DFT results

When a neutral O interstitial in Ac2O3 (P-3m1) (30-atom cell) is calculated with r2SCAN, the computed widest gap near the Fermi level is 3.915 eV and the computed gap between filled and empty levels is 3.915 eV. When Ni2FeO4 (Fd-3m, #227) is calculated with PBEsol (remark: doubtful: two programs disagree under PBEsol), the net magnetic moment is 0.0 μB per atom. We ran r2SCAN on the (0001) surface of Ga2ZnAu2 (P-3m1, #164) (5.3 Å film) (remark: doubtful) and found that its work function is 4.4 eV. When ordered Hf0.375Zr0.5Ti0.125N (P3m1, #156) is calculated with HSE06, the formation energy is -1.8 eV per atom. We ran HSE06 on the (110) surface of AgY3Mg2 (P4/mmm, #123) (7.8 Å film) and found that its density of states within about 0.2 eV of the Fermi level is 0.904 states/eV per atom. When Ni6PtFe7 (P4/mmm, #123) is calculated with PBEsol, the lattice constant a is 2.527 Å and the lattice constant c is 24.62 Å. We ran r2SCAN on the (100) surface of SrIn8 (I4/mmm) (14.7 Å film) and found that its work function is 3.9 eV. We ran HSE06 on AlCuAg2 (P4mm, #99) (remark: doubtful: it includes the strain energy of another functional's geometry) and found that its formation energy is -0.1 eV per atom. We ran r2SCAN on the neutral Va_As defect (site 1 of 2) in B3N2As (P3m1, #156) (48-atom cell) and found that its density of states within about 0.4 eV of the Fermi level is 0.069 states/eV per atom. When ScK3F6 (C2/m, #12) is calculated with HSE06, the mean electron effective mass is 0.59 electron masses. We ran HSE06 on the neutral H_i defect in CdKSbCl6 (P312, #149) (27-atom cell) and found that its largest shift of a host atom is 1.024 Å. We ran MVS on Y4Pd3Ge (Pmm2) and found that its density of states within about 0.4 eV of the Fermi level is 0.645 states/eV per atom. When a neutral Ru vacancy in RuIr3Co3 (P63/m) (28-atom cell) is calculated with HISS (remark: doubtful), the net spin moment of the cell is 38.08 μB. When the F_O defect (site 2 of 3) in AlBiB2O6 (C2, #5) (1 in 24) is calculated with LDA (remark: doubtful), the net spin moment of the cell is 0.000 μB and the largest spin moment on one atom is 0.000 μB. We ran r2SCAN+SOC on the (10-10) surface of InCuSc (P-62m, #189) (6.3 Å film) (remark: doubtful: it includes the strain energy of another functional's geometry) and found that its surface energy is 1.6 J/m². When the neutral Va_Sr defect in Sn4Cu3AuSr2 (P-4m2, #115) (30-atom cell) is calculated with r2SCAN, the mean outward shift of the defect site's first shell of neighbours is -0.017 Å and the largest shift of a host atom is 0.200 Å. We ran TASK on β-Si3N4 and found that its hole mass (harmonic mean over directions) is 0.963 m_e. When Zn2MgTe3 (I-4m2, #119) is calculated with MS0, the computed band gap is 1.8 eV. When the (100) surface of AuPtMg2Ba (I4mm, #107) (4.4 Å film) is calculated with vdW-DF3-opt1 (remark: doubtful), the density of states within about 0.2 eV of the Fermi level is 0.651 states/eV per atom. When Pt3AgCu8 (C2/m) is calculated with r2SCAN, the shortest distance between two atoms is 2.556 Å. When Ag3Ni2PtO6 (C2/m, #12) is calculated with HSE06, the net magnetic moment is 0.2 μB per atom. When Sn2PbCaO6 (P4/mmm, #123) is calculated with SevenNet-0 (machine-learned potential), the volume is 14 Å³ per atom. When ScNbPd6 (P4/mmm) is calculated with r2SCAN, the density of states within about 0.4 eV of the Fermi level is 0.428 states/eV per atom. We ran r2SCAN on a (10-10) thin film of ZnRhY (about 12 Å thick (on the ordered crystal's own axes)) and found that its density of states within about 0.2 eV of the Fermi level is 0.373 states/eV per atom. We ran PET-OMat-S (machine-learned potential) on Al2Ni4ZrSc (P-6m2, #187) and found that its formation energy is -0.6 eV per atom. When the Sb_Te defect (site 3 of 4) in VMo3Te8 (P-6m2, #187) (1 in 24) is calculated with optPBE-vdW (remark: doubtful: the moment doesn't fit the electron count, so bands are partly filled on this k-mesh), the net spin moment of the cell is 2.899 μB and the largest spin moment on one atom is 1.022 μB. When the (110) surface of Ag2AuBa4 (C2/m, #12) (13.8 Å film) is calculated with r2SCAN, the density of states within about 0.2 eV of the Fermi level is 0.773 states/eV per atom. We ran r2SCAN+D3(BJ) on TaHfSe2Te2 (P2/m, #10) and found that its lattice constant a is 6.431 Å, its lattice constant b is 3.699 Å and its lattice constant c is 6.620 Å. When a free-standing 2D crystal of ordered Sn0.5Ge0.5S0.5Te0.5 (Pm, #6) (2 layers) is calculated with r2SCAN, the mean electron effective mass is 0.19 electron masses. When C substituting for B in YNi3AuB (P-31m) (1 in 6) is calculated with r2SCAN, the substitution energy is 1.1 eV. We ran r2SCAN on Pt substituting for Ru in YRuIn3 (Pm-3m) (1 in 6) (remark: doubtful) and found that its substitution energy is -1.1 eV. When the As_Si defect (next to 1 Mo, 5 Si and 4 W) in ordered W0.75Mo0.25Si2 (Cmmm, #65) (1 in 16) is calculated with r2SCAN, the lattice constant a is 6.441 Å, the lattice constant b is 15.66 Å, the lattice constant c is 3.224 Å, the mean distance from the doped site to its 10 nearest neighbours is 2.655 Å and the change in volume per atom is 1.007 %.